Computed values

Ag₂BaSeSiTe₃ (P1) by r2SCAN with spin–orbit coupling (remark: The undoped crystal's own electrons and holes change the coefficient by 10 μV/K or more up to 10¹⁹ per cm³ at 600 K and up to 10¹⁹ at 900 K, and the second set's often at heavier doping and lower temperature too. Those values hang on the gap, and on giving electrons and holes the same relaxation time. r2SCAN usually makes a gap too narrow. HSE06 gives these bands a gap of 0.55 eV) => ni(300 K) 9.4e+16 per cm³, ni(600 K) 2.1e+18 per cm³, ni(900 K) 8e+18 per cm³
SrCa₈Sb₆ (strontium calcium antimonide) (R3̄) by HSE06 with spin–orbit coupling => ni(900 K) 1.1e+16 per cm³
full-Heusler GaRu₂V by HSE06 with spin–orbit coupling => ni(300 K) 1.6e+19 per cm³, ni(600 K) 3.8e+19 per cm³, ni(900 K) 7.6e+19 per cm³
SrYAgS3 (C2/m) by HSE06 with spin–orbit coupling => ni(900 K) 9.1e+14 per cm³
Pb₆S₅ (lead sulfide) (C2/m) by r2SCAN with spin–orbit coupling (remark: The undoped crystal's own electrons and holes change the coefficient by 10 μV/K or more up to 10²⁰ per cm³ at 300 K, up to 10²⁰ at 600 K and up to 10²¹ at 900 K, and the second set's often at heavier doping and lower temperature too. Those values, of which some even have their sign reversed, hang on the overlap, and on giving electrons and holes the same relaxation time. r2SCAN can close a real gap. HSE06 gives these bands no gap) => ni(300 K) 1.6e+20 per cm³, ni(600 K) 2.4e+20 per cm³, ni(900 K) 3.6e+20 per cm³
PbSe₃ (lead selenide) (P2₁/m) by HSE06 with spin–orbit coupling => ni(300 K) 8.3e+15 per cm³, ni(600 K) 1.3e+18 per cm³, ni(900 K) 1.1e+19 per cm³
Bi2Sn3Te2S4 (R-3m) by r2SCAN with spin–orbit coupling (remark: The undoped crystal's own electrons and holes change the coefficient by 10 μV/K or more up to 10¹⁹ per cm³ at 300 K, up to 10²⁰ at 600 K and up to 10²⁰ at 900 K, and the second set's often at heavier doping and lower temperature too. Those values hang on the gap, and on giving electrons and holes the same relaxation time. r2SCAN usually makes a gap too narrow. HSE06 gives these bands a gap of 0.12 eV) => ni(300 K) 3.7e+18 per cm³, ni(600 K) 1.8e+19 per cm³, ni(900 K) 4.6e+19 per cm³
Ba-In compound BaIn (Cmcm) by HSE06 with spin–orbit coupling => ni(300 K) 4.5e+20 per cm³, ni(600 K) 5.2e+20 per cm³, ni(900 K) 6.3e+20 per cm³
Ba2SrAl2As4 (C2/m) by r2SCAN with spin–orbit coupling (remark: The undoped crystal's own electrons and holes change the coefficient by 10 μV/K or more up to 10¹⁸ per cm³ at 600 K and up to 10¹⁹ at 900 K, and the second set's often at heavier doping and lower temperature too. Those values, of which some even have their sign reversed, hang on the gap, and on giving electrons and holes the same relaxation time. r2SCAN usually makes a gap too narrow. HSE06 gives these bands a gap of 0.76 eV) => ni(300 K) 6.4e+14 per cm³, ni(600 K) 3.3e+17 per cm³, ni(900 K) 3.6e+18 per cm³
As₂AuLa₂O (C2/m) by r2SCAN with spin–orbit coupling (remark: The undoped crystal's own electrons and holes change the coefficient by 10 μV/K or more up to 10¹⁹ per cm³ at 300 K, up to 10²⁰ at 600 K and up to 10²⁰ at 900 K, and the second set's often at heavier doping and lower temperature too. Those values, of which some even have their sign reversed, hang on the gap, and on giving electrons and holes the same relaxation time. r2SCAN usually makes a gap too narrow. HSE06 gives these bands a gap of 0.27 eV) => ni(300 K) 1.7e+18 per cm³, ni(600 K) 1.7e+19 per cm³, ni(900 K) 4.8e+19 per cm³
CdO (cadmium oxide) (Pm3̄m) by r2SCAN with spin–orbit coupling (remark: The undoped crystal's own electrons and holes change the coefficient by 10 μV/K or more up to 10²¹ per cm³ at 300 K, up to 10²¹ at 600 K and up to 10²¹ at 900 K, and the second set's often at heavier doping and lower temperature too. Those values hang on the overlap, and on giving electrons and holes the same relaxation time. r2SCAN can close a real gap. HSE06 gives these bands no gap) => ni(300 K) 1.6e+20 per cm³, ni(600 K) 1.9e+20 per cm³, ni(900 K) 2.4e+20 per cm³
AgZnGaTe₃ (silver zinc gallium telluride) (Cm) by r2SCAN with spin–orbit coupling (remark: The undoped crystal's own electrons and holes change the coefficient by 10 μV/K or more up to 10¹⁸ per cm³ at 600 K and up to 10¹⁹ at 900 K, and the second set's often at heavier doping and lower temperature too. Those values, of which some even have their sign reversed, hang on the gap, and on giving electrons and holes the same relaxation time. r2SCAN usually makes a gap too narrow. HSE06 gives these bands a gap of 0.83 eV) => ni(300 K) 6.7e+14 per cm³, ni(600 K) 2.3e+17 per cm³, ni(900 K) 2.6e+18 per cm³